Calculated properties

Formula & Symmetry & Case & Theory & Remark & Result \\
\hline
Sn(NMe2)4 adsorbed on fluorinated monoclinic ZrO2(-111), with 18.0 F per nm² & - & coverage 0.75 per nm², intact & RPBE-D3//r²SCAN+rVV10 & not checked against measurements; the surface is metastable, as it has a lower form; a bond of the surface opens & adsorption energy (negative if bound) -2.38 eV \\
wurtzite AlN alloyed with Sr and Sn at 12.5% and 12.5% of the cation sites, respectively & - & stress-free, one quasi-random Al36Sr6Sn6N48 cell, single domain & HSE06 & not checked against measurements & elastic stiffness constant C$_{11}$ 292 GPa; elastic stiffness constant C$_{12}$ 121 GPa; elastic stiffness constant C$_{13}$ 99 GPa; elastic stiffness constant C$_{33}$ 289 GPa; elastic stiffness constant C$_{44}$ 84 GPa \\
non-crystalline In–Ga–Zn oxide with [In]:[Ga]:[Zn] = 2:1:1 & - & O atom (of a hydroxyl; neighbours In at 2.13 Å (which has 5 O), In at 2.27 Å (6 O); H at 0.969 Å; 0.97 Å from the defect) at interstitial H (charge -1; as a hydroxyl; nearest metals In at 2.6 Å, In at 2.7 Å, Zn at 2.8 Å, Ga at 2.8 Å and Zn at 3.2 Å) & r²SCAN ΔSCF & a learned potential made the glass; it may ionize in a larger cell; metals trap two of the electrons, and in HSE06 such forms are almost never as stable as charge +1; without the cell's charged background, about 0.2 eV higher per unit of positive charge & oxygen 1s core-level binding energy minus its mean value in the film without defects 1.39 eV \\
Zn in place of one Ir atom 2.3 Å below the Al/Ir-terminated IrAl(110) surface & - & - & rev-vdW-DF2 & - & height h of Zn above the top atoms of the bare surface -2.08 Å; Δr(Zn) relative to the lattice site 0.26 Å; minimum Zn–Al interatomic distance 2.65 Å; minimum Zn–Ir interatomic distance 2.77 Å; Bader charge on Zn -0.04 e; maximum host-atom displacement 0.21 Å \\
non-crystalline In–Ga–Zn oxide with [In]:[Ga]:[Zn] = 10:1:1 & - & O atom (bonded to 3 In at 2.08 to 2.12 Å), defect-free, quenched sample 2 & HSE06 on r²SCAN geometries & such values missed their lab check; a learned potential made the glass & C_Q(¹⁷O) 5.29 MHz \\
interstitial H in amorphous In-Ga-Zn-O with an In:Ga:Zn atomic ratio of 1:4:1 & - & mean over samples & HSE06 + transition-state theory with r²SCAN prefactors & a learned potential made the glass; the activation energy is too high, to judge by measurements & common logarithm of the defect's diffusion coefficient in cm² s⁻¹, charge state +1, 100 °C -20.1; common logarithm of the defect's diffusion coefficient in cm² s⁻¹, charge state +1, 200 °C -16.1; common logarithm of the defect's diffusion coefficient in cm² s⁻¹, charge state +1, 300 °C -13.6; common logarithm of the defect's diffusion coefficient in cm² s⁻¹, charge state +1, 400 °C -11.8 \\
otherwise bare Si(001)-2×1 & - & band of the bend of GeH bonded to three Si (2 modes per cell) at the reacting site before the step H* + H* → H2(g) (at the two atoms of one dimer (Si-H and Ge-H)), 2.4 nm² cell & r²SCAN+rVV10 & - & intensity-weighted mean harmonic frequency 564 cm^-1; harmonic frequency ω of the deuterated analog (D for H) 403 cm^-1 \\
interstitial O in amorphous In-Ga-Zn-O with an In:Ga:Zn atomic ratio of 3:2:1 & - & mean over sites & HSE06 & a learned potential made the glass; not checked against measurements, and a related check on crystals missed; the RPA puts such levels lower in energy & (0/2-) CTL below the CBM 0.80 eV \\
bare (100) face of TiN & - & In atom (bonded to 3 C, and to N of the surface) of intact adsorbed InMe3, coverage 0.86 per nm² & r²SCAN+rVV10 & - & d$_{min}$(In–C) 2.19 Å; largest bond length d(In–C) 2.22 Å; interatomic distance of the In-N bond (adsorbate to substrate) 2.33 Å; z coordinate relative to the highest non-hydrogen atom of the slab without adsorbate 2.4 Å \\
Co & P6$_3$/mmc, hexagonal & isolated [0001] nanowire with a diameter of 0.85 nm, made, 22 atoms per repeat & r²SCAN on rescaled PBEsol geometries & - & largest atomic moment, m$_{max}$ 2.03 μB; min. on-site moment μ$_{min}$ (negative if antiparallel to μ$_{max}$) 1.82 μB; sum of local magnetic moments per 22-atom cell 42.56 μB \\
O-doped wurtzite AlN with O on 6.25% of anion sites and charge-compensating vacancies on 2.08% of cation sites & - & (0001) film at -3% biaxial strain, Al47N45O3 cell, single domain & r²SCAN+rVV10 & - & clamped-ion piezoelectric coefficient e33 -0.56 C/m²; e33 (internal-strain contribution) 1.55 C/m²; frozen-ion elastic constant C33 528 GPa \\
polar orthorhombic (Pca21) Hf$_{0.5}$Zr$_{0.5}$O$_2$ with Ca on 3.12% of the cation sites and compensating vacancies on 1.56% of the O sites & - & (111) film at +2% biaxial strain, one quasi-random Zr16Hf15CaO63 cell & r²SCAN+rVV10 & - & average AIM (Bader) charge of Ca 1.58 e; average AIM (Bader) charge of Hf 2.73 e; average AIM (Bader) charge of Zr 2.69 e; average AIM (Bader) charge of O -1.36 e \\
Si replacing one Ni atom at a depth of 0.7 Å in Ni-terminated δ-Ni$_2$Si(100) & - & axes b < a < c & RPBE on rescaled rev-vdW-DF2 geometries & the same calculation in rev-vdW-DF2 missed its lab check on pure metals; reference state: run without spin, though it may be magnetic; reference state: a host atom moved far off its site & segregation energy relative to the equivalent site 3.8 Å below the surface (negative if this site is favored) -0.41 eV \\
Ru(0001) with no preadsorbed species & - & band of the rock of NH2 bonded to two Ru (one mode per cell) at the reacting site after the step NH3 → NH2* + H* (NH3 dissociates at a bond to H), 1.0 nm² cell & rev-vdW-DF2 & such values missed their lab check in r2SCAN+rVV10; the product may have lower forms & ω$_{harm}$ 641 cm^-1 \\
a shorted capacitor of polar (Pca21) HfO2 (001) between Mo-ended MoN(0001) electrodes & - & 8 cation planes thick, NiAs-type MoN strained to fit the film, abrupt single-domain model, polarization counted from cubic fluorite & r²SCAN+rVV10 & not checked against measurements; the electrode is strained by up to 5.7% & normal component of the zero-field polarization for the geometry of the film's central layers, measured from centrosymmetric cubic fluorite 59.4 μC cm⁻²; D (mid-film) 60.4 μC cm⁻²; out-of-plane strain ε$_{33}$ at the film's midplane (reference: bulk at the same in-plane lattice) -0.2 % \\
amorphous-phase Ga$_2$O$_3$ & - & O atom (bonded to 3 Ga at 1.86 to 1.92 Å), defect-free, quenched sample 1 & HSE06 on r²SCAN geometries & such values missed their lab check; a learned potential made the glass & C_Q(¹⁷O) 4.94 MHz \\
hydroxylated α-Al2O3(0001), with 15.3 bridging OH per nm² & - & surface O atom (bonded to H and 2 Al, and to Al of the adsorbate; donating 2 H bonds to O; level with the adsorbate-free surface's top heavy atom; one of 2 alike) beside the adsorbed product of the step O-AlMe(OiPr)* + H2O → O-Al(OH)(OiPr)* + CH4 (earlier: AlMe2(OiPr) monomer binds at O-H and loses Me as CH4), coverage 0.73 per nm² & PBEsol ΔSCF on r²SCAN+rVV10 geometries & its lab check passed, but had no case like this; the product may have lower forms & BE(O 1s) relative to E$_{vac}$ of the surface prior to adsorption (single-line experimental calibration) 535.93 eV; O 1s binding energy shift relative to the substrate peak 1.59 eV \\
zincblende GaSb & - & P$_{\mathrm{Ga}}$ defect, neutral & PBEsol & rough, as its electronic state depends on the k-points; the host's gap nearly or wholly closes in this functional; the force constants are rough & spring constant along the P–Sb axis for each of the 4 nearest Sb atoms 3.4 eV/Å² \\
fluorinated wurtzite ZnO(10-10), with 11.9 F per nm² & - & reaction Zn* + NH3(g) → Zn(NH3)* at a top Zn atom (originally bonded to 4 F and 1 O), 1.34 nm² cell & ωB97M-V//r²SCAN+rVV10 & not checked against measurements; the surface is metastable, as it has a lower form & ligand-uptake reaction energy -1.07 eV \\
amorphous-phase InGaZnO$_4$ & - & Ga atom (bonded to 5 O; 3.94 Å from the defect) at an O vacancy holding one H (charge +1; as H on metal; the missing O was bonded to 2 In and 1 Ga; nearest metals Ga at 1.9 Å, In at 2.1 Å, In at 2.7 Å, In at 3.5 Å and In at 3.6 Å) & HSE06 on r²SCAN geometries & such values missed their lab check; a learned potential made the glass & C_Q(⁷¹Ga) -13.9 MHz \\
polar orthorhombic (Pca21) Hf0.5Zr0.5O2 with La on 6.25% of the cation sites, Ge on 3.12% of the cation sites and compensating vacancies on 1.56% of the O sites & - & stress-free, one quasi-random Zr15Hf14La2GeO63 cell & LDA & - & average low-frequency dielectric constant at constant strain 24.2; static dielectric tensor component ε$_{11}$ at fixed strain, with 1 along the long axis a 20.4; clamped static relative permittivity along b 26.0; static relative permittivity ε$_r$ along the polar c-axis at constant strain 26.1 \\
antipolar Pbca-HfO$_2$ with 18.8% of the host cations replaced by lanthanum and 4.69% of the oxygen sites left vacant to compensate & - & stress-free, one quasi-random Hf26La6O61 cell & HSE06 on r²SCAN+rVV10 geometries & not checked against measurements; the polar phase is strongly distorted; the antipolar phase is strongly distorted & highest occupied level relative to that of the polar Pca2_1 phase, aligned at the anions 0.07 eV; conduction band minimum relative to that of the polar Pca21 phase (aligned at the anions) -0.07 eV \\
bare α-quartz SiO2(0001), closed by siloxane bridges & - & gain peak (mostly the antisymmetric C-H stretch of CH3 bonded to N) in the infrared difference spectrum (after less before, reacting groups only, field normal to the surface, 20 cm-1 line width) of the step Hf(NEtMe)4 → Hf(NEtMe)3* + NEtMe*, 1.4 nm² cell & r²SCAN+rVV10 & such values missed their lab check in r2SCAN+rVV10; the product may have lower forms & ω$_{harm}$ 2982 cm^-1 \\
the aqueous conversion of [Ga(S2O3)(H2O)5]⁺ (octahedral, singlet, ligand bound by 1 S) to [Ga(S2O3)(H2O)4]⁺ (octahedral, singlet, ligand bound by 1 S and 1 sulfuryl O) & - & balanced by liquid water; ligand, in any protonation state: thiosulfate & ωB97M-V/SMD//B3LYP-D4 with no outer waters & not checked against measurements & ΔG⦵ at 25 °C 3.3 kJ mol⁻¹ \\